{"formula": "gas-phase ligand exchange Ni(tmeda)Cl2 + SiH3N(CH3)2 → Ni(N(CH3)2)(tmeda)Cl + SiH3Cl", "case": "tmeda: tetramethylethylenediamine", "xc": "collision-limit rate theory on PBE0-D3(BJ)//ωB97X-D3(BJ)", "remark": "not checked against measurements; no saddle was found, and the real rate may be far lower", "upper bound on log10 k_HPL at 100 °C (k in cm³/molecule/s)": -25.2, "upper bound on log10 k_HPL at 200 °C (k in cm³/molecule/s)": -22.0, "upper bound on log10 k_HPL at 300 °C (k in cm³/molecule/s)": -19.9, "upper bound on log10 k_HPL at 400 °C (k in cm³/molecule/s)": -18.5}
{"formula": "gas-phase ligand exchange between WBr5 and AlI3 to form WBr4I and AlBrI2", "xc": "collision-limit rate theory on ωB97M-V//ωB97X-D3(BJ)", "remark": "not checked against measurements; no saddle was found, and the real rate may be far lower; strong spin-orbit coupling is left out", "upper bound on log10 k_HPL at 100 °C (k in cm³/molecule/s)": -9.9, "upper bound on log10 k_HPL at 200 °C (k in cm³/molecule/s)": -9.8, "upper bound on log10 k_HPL at 300 °C (k in cm³/molecule/s)": -9.8, "upper bound on log10 k_HPL at 400 °C (k in cm³/molecule/s)": -9.8}
{"formula": "gas-phase ligand exchange In(CH3)3 + Al(N(CH3)2)3 → In(N(CH3)2)(CH3)2 + Al(N(CH3)2)2(CH3)", "xc": "collision-limit rate theory on ωB97M-V//ωB97X-D3(BJ)", "remark": "not checked against measurements; no saddle was found, and the real rate may be far lower; the pair may be trapped as a complex", "upper bound on log10 k_HPL at 100 °C (k in cm³/molecule/s)": -14.3, "upper bound on log10 k_HPL at 200 °C (k in cm³/molecule/s)": -13.2, "upper bound on log10 k_HPL at 300 °C (k in cm³/molecule/s)": -12.5, "upper bound on log10 k_HPL at 400 °C (k in cm³/molecule/s)": -11.9}
{"formula": "gas-phase ligand exchange between Ga(C2H5)F2 and Zn(C2H5)2 to form Ga(C2H5)2F and Zn(C2H5)F", "xc": "collision-limit rate theory on PW6B95-D3(BJ)//ωB97X-D3(BJ)", "remark": "not checked against measurements; no saddle was found, and the real rate may be far lower; the pair may be trapped as a complex", "upper bound on log10 k_HPL at 100 °C (k in cm³/molecule/s)": -9.6, "upper bound on log10 k_HPL at 200 °C (k in cm³/molecule/s)": -9.6, "upper bound on log10 k_HPL at 300 °C (k in cm³/molecule/s)": -9.6, "upper bound on log10 k_HPL at 400 °C (k in cm³/molecule/s)": -9.6}
{"formula": "gas-phase ligand exchange between WH2Cl3 and BH3 to form WH3Cl2 and BH2Cl", "xc": "collision-limit rate theory on ωB97M-V//ωB97X-D3(BJ)", "remark": "not checked against measurements; no saddle was found, and the real rate may be far lower; a structure keeps a stray imaginary mode; strong spin-orbit coupling is left out", "upper bound on log10 k_HPL at 100 °C (k in cm³/molecule/s)": -9.7, "upper bound on log10 k_HPL at 200 °C (k in cm³/molecule/s)": -9.6, "upper bound on log10 k_HPL at 300 °C (k in cm³/molecule/s)": -9.5, "upper bound on log10 k_HPL at 400 °C (k in cm³/molecule/s)": -9.4}
{"formula": "the gas-phase protolysis ScH2Cl + H2 → ScH3 + HCl", "xc": "collision-limit rate theory on PBE0-D3(BJ)//ωB97X-D3(BJ)", "remark": "the same calculation in ωB97M-V missed its lab check on rates; no saddle was found, and the real rate may be far lower", "upper bound on log10 k_HPL at 100 °C (k in cm³/molecule/s)": -39.5, "upper bound on log10 k_HPL at 200 °C (k in cm³/molecule/s)": -33.0, "upper bound on log10 k_HPL at 300 °C (k in cm³/molecule/s)": -28.8, "upper bound on log10 k_HPL at 400 °C (k in cm³/molecule/s)": -25.8}
{"formula": "the gas-phase ligand exchange TaHCl4 + BH3 → TaH2Cl3 + BH2Cl", "xc": "collision-limit rate theory on PW6B95-D3(BJ)//ωB97X-D3(BJ)", "remark": "not checked against measurements; no saddle was found, and the real rate may be far lower; the pair may be trapped as a complex", "upper bound on log10 k_HPL at 100 °C (k in cm³/molecule/s)": -15.0, "upper bound on log10 k_HPL at 200 °C (k in cm³/molecule/s)": -13.6, "upper bound on log10 k_HPL at 300 °C (k in cm³/molecule/s)": -12.6, "upper bound on log10 k_HPL at 400 °C (k in cm³/molecule/s)": -12.0}
{"formula": "gas-phase reaction Hf(N(CH3)2)4 + C6H5OH → Hf(OC6H5)(N(CH3)2)3 + HN(CH3)2", "case": "second reactant: a molecular model of a phenolic hydroxyl; surface modeled: an oxidised carbon mask, or a resist", "xc": "collision theory for hard spheres 5 Å across", "remark": "not checked against measurements; no saddle was found, and the real rate may be far lower", "upper bound on log10 k_HPL at 100 °C (k in cm³/molecule/s)": -9.6, "upper bound on log10 k_HPL at 200 °C (k in cm³/molecule/s)": -9.5, "upper bound on log10 k_HPL at 300 °C (k in cm³/molecule/s)": -9.5, "upper bound on log10 k_HPL at 400 °C (k in cm³/molecule/s)": -9.5}